{"formula": "Ba4Cu3O6Se", "sg": "Im-3m", "case": "neutral Cu vacancy, 28-atom cell, from the pure elements", "xc": "MACE-MPA-0 (machine-learned potential)", "formation enthalpy [eV]": 1.0}
{"formula": "Na₂ThF₆", "sg": "#162", "case": "neutral Naᵢ center, 27 atoms per supercell, pure elements as reference", "xc": "r²SCAN", "formation enthalpy [eV]": 1.4}
{"formula": "Zn₂TiO₄", "sg": "#74", "case": "neutral V(Zn) center (4-fold site), 28 atoms per supercell, pure elements as reference", "xc": "mBEEF", "remark": "doubtful: it includes the strain energy of another functional's geometry", "formation enthalpy [eV]": 5.6}
{"formula": "ordered InSe₀.₅S₀.₅", "sg": "#164", "case": "neutral V(In) center (next to 1 In and 3 Se), 32 atoms per supercell, pure elements as reference", "xc": "DFT-LDA", "remark": "doubtful: it includes the strain energy of another functional's geometry", "formation enthalpy [eV]": 3.0}
{"formula": "Sn3Ge7Si6", "sg": "R3m", "case": "neutral Si-on-Ge antisite (site 4 of 7), 48-atom cell, from the pure elements", "xc": "r²SCAN", "formation enthalpy [eV]": 0.1}
{"formula": "Ag7Sn", "sg": "Fm-3m", "case": "neutral Ag interstitial, 32-atom cell, Sn-rich", "xc": "GGA-PBEsol", "formation enthalpy [eV]": 3.3}
{"formula": "InAl2NAs2", "sg": "I-4m2", "case": "neutral As interstitial, 30-atom cell, from the pure elements", "xc": "MACE-MPA-0 (machine-learned potential)", "formation enthalpy [eV]": 0.8}
{"formula": "Sc₄Ag₂CuAl", "sg": "#166", "case": "neutral V(Sc) center (8-fold site), 32 atoms per supercell, pure elements as reference", "xc": "HSE", "remark": "doubtful: it includes the strain energy of another functional's geometry", "formation enthalpy [eV]": 2.1}